Computed values

Crystal, Case, Method, Remark, Result
Si(100)-(2×1):F with F–Si–Si–F dimers, "surface Si atom (bonded to F and 3 Si, and to O of the adsorbate; 1.4 Å below the adsorbate-free surface's top heavy atom) beside intact adsorbed AlMe2(OiPr), coverage = 0.85/nm2", r2SCAN ΔSCF on r2SCAN+rVV10 geometries, "its lab check passed, but had no case like this; at best metastable, as a reacted form is lower", "Si 2p3/2 binding energy (referenced to the vacuum level of the adsorbate-free surface, calibrated to one measured line) 107.17 eV; Si 2p3/2 CLS relative to the substrate component 1.63 eV; Si 2p3/2 CLS in the initial-state approximation, relative to the substrate peak 1.16 eV; screening component of the substrate-referenced silicon 2p3/2 binding-energy shift 0.47 eV"
bare anatase TiO2(101), "Si atom (bonded to 2 N and 2 C) of intact adsorbed SiMe2(NMe2)2, coverage 0.86 per nm²", r2SCAN ΔSCF on r2SCAN+rVV10 geometries, "its lab check passed, but had no case like this", "Si 2p3/2 binding energy (referenced to the vacuum level of the adsorbate-free surface, calibrated to one measured line) 106.97 eV"
"TiSi2(001) (Strukturbericht C54, clean surface)", "surface Si atom (bonded to Si and 2 Ti, and to O and C of the adsorbate; 0.2 Å below the adsorbate-free surface's top heavy atom) beside reacted Mo(CO)6 (split into C6MoO5 (on Si and Ti) and O (on Si and Ti)), coverage = 0.64/nm2", PBEsol ΔSCF on r2SCAN+rVV10 geometries, "its lab check passed, but had no case like this; the thin slab distorts; the surface is metastable, as it has a lower form; other products may be lower", "Si 2p3/2 binding energy (referenced to the Fermi level, calibrated to one measured line) 100.17 eV; Si 2p3/2 CLS relative to the substrate component 1.01 eV"
pristine (10-10) facet of β-phase Si3N4, "Si atom (in ClH2Si; bonded to 2 H and Cl, and to N of the surface) of reacted SiH2Cl2 (split into ClH2Si (on N) and Cl (on Si)), coverage = 0.76/nm2", PBEsol ΔSCF on r2SCAN+rVV10 geometries, "its lab check passed, but had no case like this; other products may be lower", "Si 2p3/2 binding energy (referenced to the vacuum level of the adsorbate-free surface, calibrated to one measured line) 107.10 eV; Si 2p3/2 CLS relative to the substrate component -0.17 eV"
pristine (001) facet of m-HfO2, "Si atom (bonded to 3 C and Cl) of intact adsorbed SiMe3Cl, coverage = 0.95/nm2", r2SCAN ΔSCF on r2SCAN+rVV10 geometries, "its lab check passed, but had no case like this; the surface is metastable, as it has a lower form; at best metastable, as a reacted form is lower; a bond of the surface opens", "Si 2p3/2 binding energy (referenced to the vacuum level of the adsorbate-free surface, calibrated to one measured line) 107.50 eV"
monoclinic ZrO2(-111) hydroxylated to 4.5 bridged OH groups/nm², "Si atom (bonded to 2 H and 2 N, and to O of the surface) of intact adsorbed SiH2(NEt2)2, coverage = 0.75/nm2", r2SCAN ΔSCF on r2SCAN+rVV10 geometries, "its lab check passed, but had no case like this; a bond of the surface opens", "Si 2p3/2 binding energy (referenced to the vacuum level of the adsorbate-free surface, calibrated to one measured line) 105.72 eV"
Ru(0001) with 1 ML of H in fcc sites, "Si atom (bonded to H and N, and to 3 Ru of the surface) of intact adsorbed SiH3(NEt2), coverage = 0.99/nm2", r2SCAN ΔSCF on r2SCAN+rVV10 geometries, "its lab check passed, but had no case like this", "Si 2p3/2 binding energy (referenced to the Fermi level, calibrated to one measured line) 100.38 eV"
"bare (010) surface of NiSi (space group Pnma, b < a and b < c)", "surface Si atom (bonded to 4 Ni and Si, and to O of the adsorbate; 0.1 Å above the adsorbate-free surface's top heavy atom; one of 3 alike) beside intact adsorbed Ti(OMe)4, coverage = 0.89/nm2", r2SCAN ΔSCF on r2SCAN+rVV10 geometries, "its lab check passed, but had no case like this; the thin slab distorts; the surface is metastable, as it has a lower form; partly dissociated, with a bond stretched by over 18%", "Si 2p3/2 binding energy (referenced to the Fermi level, calibrated to one measured line) 100.03 eV; Si 2p3/2 CLS relative to the substrate component 0.46 eV; Si 2p3/2 CLS in the initial-state approximation, relative to the substrate peak 0.28 eV; screening component of the substrate-referenced silicon 2p3/2 binding-energy shift 0.18 eV"
clean Pt(111) surface, "Si atom (bonded to 2 N and 2 C) of intact adsorbed SiMe2(NMe2)2, coverage = 0.94/nm2", r2SCAN ΔSCF on r2SCAN+rVV10 geometries, "its lab check passed, but had no case like this", "Si 2p3/2 binding energy (referenced to the Fermi level, calibrated to one measured line) 101.60 eV"
F/AlN(0001) at θ = 0.75 F per surface Al, "Si atom (bonded to 3 C and N) of intact adsorbed SiMe3(NMe2), coverage = 1.00/nm2", HSE06 ΔSCF on r2SCAN+rVV10 geometries, "its lab check passed, but had no case like this; the slab has an unscreened polarization field; the slab's own field lowers the top's lines by roughly 0.55 eV against the substrate's; a bond of the surface opens", "Si 2p3/2 binding energy (referenced to the vacuum level of the adsorbate-free surface, calibrated to one measured line) 106.90 eV"
(100)-oriented Si0.5Ge0.5 in the 2×1 dimer reconstruction with one chemisorbed H at every dimer atom, "surface Si atom (bonded to Si and 2 Ge, and to O of the adsorbate; level with the adsorbate-free surface's top heavy atom) beside reacted HCHO (turned into CH3O (with H from the slab, on Si)), coverage = 0.82/nm2", HSE06 ΔSCF on r2SCAN+rVV10 geometries, one random arrangement of the alloy; other products may be lower, "Si 2p3/2 binding energy (referenced to the vacuum level of the adsorbate-free surface, calibrated to one measured line) 104.78 eV; Si 2p3/2 CLS relative to the substrate component 0.78 eV"
pristine (010) facet of β-phase Ga2O3, "Si atom (in F3Si; bonded to 3 F, and to O of the surface) of reacted SiF4 (split into F3Si (on Ga and O) and F (on Ga)), coverage = 0.73/nm2", HSE06 ΔSCF on r2SCAN+rVV10 geometries, "its lab check passed, but had no case like this; the surface is metastable, as it has a lower form; other products may be lower", "Si 2p3/2 binding energy (referenced to the vacuum level of the adsorbate-free surface, calibrated to one measured line) 110.39 eV"
chlorinated α-Al2O3(0001) surface with 5.1 nm⁻² terminal Cl and 5.1 nm⁻² bridging OH, "Si atom (in C4H12NSi; bonded to 2 H and N, and to 3 O of the surface) of the adsorbed product of the step O-H* + SiH2(NEt2)2 → O-SiH2(NEt2)* + HNEt2, coverage = 0.73/nm2", HSE06 ΔSCF on r2SCAN+rVV10 geometries, "its lab check passed, but had no case like this; the product may have lower forms", "Si 2p3/2 binding energy (referenced to the vacuum level of the adsorbate-free surface, calibrated to one measured line) 108.69 eV"
α-cristobalite SiO2(101) with 4.9 single silanols per nm², "Si atom (in H5N2Si; bonded to 2 H and N, and to O of the surface) of the adsorbed product of the step O-SiH3* + N2H4 → O-SiH2(NHNH2)* + H2 (earlier: SiH3(NiPr2) binds at O-H and loses NiPr2 as HNiPr2), coverage 0.61 per nm²", HSE06 ΔSCF on r2SCAN+rVV10 geometries, "its lab check passed, but had no case like this; the product may have lower forms", "Si 2p3/2 binding energy (referenced to the vacuum level of the adsorbate-free surface, calibrated to one measured line) 107.47 eV; Si 2p3/2 CLS relative to the substrate component -1.22 eV"
NH-terminated TiN(111) (1 ML of NH on the sites of the next N layer), "Si atom (in ClH2Si; bonded to 2 H and Cl, and to N of the surface) of the adsorbed product of the step N-H* + SiH2Cl2 → N-SiH2Cl* + HCl, coverage = 1.08/nm2", RPBE ΔSCF on r2SCAN+rVV10 geometries, "its lab check passed, but had no case like this; an idealized termination; the product may have lower forms", "Si 2p3/2 binding energy (referenced to the Fermi level, calibrated to one measured line) 101.54 eV"
bare 4H-SiC(11-20), "Si atom (in C2H6ClSi; bonded to 2 C and Cl, and to C of the surface) of reacted SiMe3Cl (split into C2H6ClSi (on C and Si) and CH3 (on Si)), coverage 0.93 per nm²", HSE06 ΔSCF on r2SCAN+rVV10 geometries, "its lab check passed, but had no case like this; other products may be lower", "Si 2p3/2 binding energy (referenced to the vacuum level of the adsorbate-free surface, calibrated to one measured line) 107.13 eV; Si 2p3/2 CLS relative to the substrate component 1.57 eV"